First-principles data

α-cristobalite SiO2(101) with 4.9 single silanols per nm², band of the Hf-O stretch of OH bonded to Hf (mixed with the bend of OH bonded to Hf; the 3rd highest in wavenumber of 3 such; 2 modes per cell) at the reacting site before the step Hf-O-H* + TiCl4 → Hf-O-TiCl3* + HCl (earlier: HfCl4 binds at O-H and loses Cl as HCl, then H2O replaces the grafted group's Cl with OH, releasing HCl (three times)), 1.6 nm² cell / r²SCAN+rVV10 / ⟨d⟩ of the stretching bonds 2.016 Å / Cartesian force constant of the bonded pair projected onto the bond axis 15.1 eV/Å² / relative contribution of the named vibration to the band 61 %